First-principles data

[PBEsol ΔSCF on r2SCAN+rVV10 geometries] hydroxylated monoclinic (1̄11) HfO₂ with surface densities of 2.3 × 10¹⁴ cm⁻² terminal OH, 2.3 × 10¹⁴ cm⁻² bridging OH and 2.3 × 10¹⁴ cm⁻² H₂O, surface Hf atom (bonded to 6 O and H; 2.0 Å below the adsorbate-free surface's top heavy atom) beside the adsorbed product of the step O-H* + SiH3(NiPr2) → O-SiH3* + HNiPr2, coverage = 0.76/nm2 (remark: its lab check passed, but had no case like this; its calibration, in a metal, may not carry over; the product may have lower forms; less sure for a transition metal in a compound): Hf 4f7/2 core ionization energy (relative to the vacuum level of the surface with no adsorbate, calibrated using one experimental peak) = 20.73 eV
[r2SCAN meta-GGA] C dangling bond (backed by three Si, a C adatom over a second-layer C) with added NH2 near the interface of SiO2 on the polar faces of 4H-SiC, d = 0.4 Å into a-SiO₂ from interface 1, 4H-SiC(0001) Si face / a-SiO₂ (remark: one site in one model; a lower structure may be missing; the passivant also bonds to other atoms; the defect moves or rebonds away from this site; the same calculation in HSE06 missed its lab check): thermodynamic charge-state transition energy (+2/+1) measured from the valence band top of 4H-SiC = 0.57 eV
[r2SCAN ΔSCF] amorphous In-Zn oxide (In:Zn = 2:1), nearest metal to an H on metal at interstitial H (charge -1) (remark: not checked against measurements; a learned potential made the glass; some sites aren't minima in HSE06; some sites include a lasting rearrangement of the glass; most sites probably have a lower form): 1σ scatter in ΔEB(In 3d) over 17 sites where the atom is In = 0.17 eV
[DFT (PBEsol)] Ag-decorated Σ5(001) twist GB in fcc-Rh, 1.38 at/nm² of solute (remark: the same calculation in r2SCAN missed its lab check): energy change on moving the solute from its most stable bulk Rh site to the most stable segregation site (negative if bound) = -0.69 eV
[r2SCAN ΔSCF] orthorhombic Hf₀.₅Zr₀.₅O₂ thin film between (111)-oriented TiN electrodes, with 5.6 additional oxygen atoms per square nanometer, N atom (bonded to 5 Ti at 2.01 to 2.17 Å and 1 La at 2.37 Å; bonded to the added La; 1.2 Å into the electrode from the electrode's outer plane that the polarization points towards) at La on Ti's site (0.3 Å outside the electrode's outer plane that the polarization points towards) in a stack (remark: atoms' shifts narrowly missed their lab check; one small model of the interface; the oxide has a head-to-head domain wall): N 1s CEBE (zero at EF, scale calibrated to one measured line) = 397.01 eV, N 1s core-level shift (CLS) referenced to the mean binding energy within the electrode in the absence of the defect = 0.03 eV
[PBEsol on HSE06 geometries] HfZrO4 [Pc], W on Hf's site next to a vacancy of O, polar orthorhombic phase, Hf and Zr in alternate (001) planes, charge +3, spin 1/2, on the O site with 2 Hf and 2 Zr at a mean 2.19 Å, about C1 symmetry, nucleus: O with 1 W at 1.98 Å and 2 Zr at 2.08 to 2.21 Å, 1.98 Å from the atom with the most spin (remark: the sign means little, as η is near 1): ¹⁷O quadrupole coupling constant = 2.31 MHz
[optB88-vdW on rev-vdW-DF2 geometries] unmodified iridium (111), ordered monolayer of the alkyne C20H38 (R-C≡CH → RCC* + ½ H2, R = octadecyl), coverage 5.24 molecules nm⁻², 1 per surface cell (remark: this kind of calculation missed its lab check; such changes were mostly too negative; noisy by about 0.05 eV): work function shift ΔΦ on coating = -2.57 eV
[LAK on r2SCAN geometries] amorphous In-Ga oxide (In:Ga = 1:5), Ga atom (bonded to 5 O; 3.46 Å from the defect) at an O vacancy (charge 0; the missing O was bonded to 3 Ga; nearest metals Ga at 1.7 Å, Ga at 2.2 Å, Ga at 2.2 Å, Ga at 3.4 Å and Ga at 3.5 Å) (remark: such values missed their lab check; a learned potential made the glass; includes a lasting rearrangement of the glass): ⁷¹Ga C_Q = 13.5 MHz
[rev-vdW-DF2] CH₂CHCHCH₂-precovered Ru(0001) (2.0 CH₂CHCHCH₂ per nm²) with adsorbed CH₃CH₂I, slab cell with a surface area of 1.02 nm²: shortest I-Ru distance (adsorbate I, surface Ru) = 2.69 Å, max. C-H bond length (adsorbate) = 1.11 Å, r(C–C) within the adsorbate = 1.50 Å, C–I bond distance in the adsorbate = 2.33 Å
[TASK on r2SCAN geometries] Al-substituted InP (F-43m, In-site dopant fraction 6.25%, dopant concentration 1.2×10²¹ cm⁻³), periodically arranged neutral impurities, cell dimensions from r2SCAN+rVV10 for the undoped crystal, no spin-orbit interaction (remark: not checked against measurements): relative conduction band velocity at EF assuming one electron per dopant (doped over undoped, with the dopant-array band-folding correction) = 0.97, spectral weight of the unfolded conduction band at the level corresponding to one electron per dopant = 95 %, Al-derived fraction of the conduction band (CB) at the nominal Fermi level for one electron per impurity = 1.3 %, percentage contribution of the replaced atom to the undoped conduction band, at the level it would fill to if each dopant gave one electron = 3.3 %
[r2SCAN meta-GGA] cubic zinc selenide, Cl_Se–Hᵢ pair, charge 0, C2v symmetry, local vibrational mode: the highest of 4, an asymmetric Zn-H-Zn stretch (remark: rough, as the stretch pulls hard on its neighbours): change in harmonic wavenumber upon deuteration at the defect's H site = -471.3 cm^-1, ratio of harmonic wavenumbers before and after replacing the H atom in the defect with deuterium = 1.410
[PBEsol ΔSCF on r2SCAN+rVV10 geometries] clean anatase TiO₂(101) surface, C atom (bonded to O and Mo; one of 6 alike) of intact adsorbed Mo(CO)6, coverage = 0.86/nm2 (remark: not checked against measurements): core-level C 1s binding-energy shift relative to C bonded to O and Mo in gaseous hexacarbonylmolybdenum = -0.27 eV